Computed values

1. RbRhSe$_{2}$ (space group R$\bar{3}$m): MACE-MPA-0 (machine-learned potential) K$_{0}$ 48 GPa
2. Rb$_{2}$PbCd$_{2}$Te$_{4}$ (space group C2/m): DFT (PBEsol) K$_{0}$ 21 GPa
3. Zr$_{2}$PdN (space group R$\bar{3}$m): PET-OMat-S (machine-learned potential) K$_{0}$ 153 GPa
4. ordered Sn$_{0.25}$Si$_{0.75}$O$_{2}$ (space group Pmmm): r2SCAN meta-GGA K$_{0}$ 278 GPa
5. Cd$_{4}$SeS$_{2}$Te (space group Cm): PET-OMat-S (machine-learned potential) K$_{0}$ 44 GPa
6. YScAg (space group I4mm): HSEsol K$_{0}$ 66 GPa
7. TaAlRu$_{3}$ (space group Cmcm): PET-MAD-S 1.6 (machine-learned potential) K$_{0}$ 238 GPa
8. Na5CuO2Te (space group P4/mmm): PET-MAD-S 1.6 (machine-learned potential) K$_{0}$ 34 GPa
9. Zr$_{6}$CN$_{5}$ (space group P$\bar{3}$m1): PET-OMat-S (machine-learned potential) K$_{0}$ 233 GPa
10. Ba$_{2}$AlBiO$_{6}$ (space group Fm$\bar{3}$m): DFT (PBEsol) K$_{0}$ 141 GPa
11. CaO (burnt lime) (space group P6$_{3}$/mmc): DFT (PBEsol) K$_{0}$ 111 GPa; vs measured: CaO (rocksalt, Fm-3m): bulk modulus 114 GPa (adiabatic)
12. K$_{2}$NaBr$_{3}$ (space group Immm): PET-OMat-S (machine-learned potential) K$_{0}$ 14 GPa
13. Zr$_{4}$Si$_{2}$CN (space group P$\bar{3}$m1): PET-OMat-S (machine-learned potential) K$_{0}$ 148 GPa
14. Pb6S2TeSe3 (space group Cm): DFT (PBEsol) K$_{0}$ 54 GPa
15. CdHg$_{4}$Se$_{4}$Te (space group Cm): Stillinger-Weber (force field) K$_{0}$ 50 GPa
16. Hg$_{6}$S$_{5}$Te (space group P3m1): PET-OMat-S (machine-learned potential) K$_{0}$ 45 GPa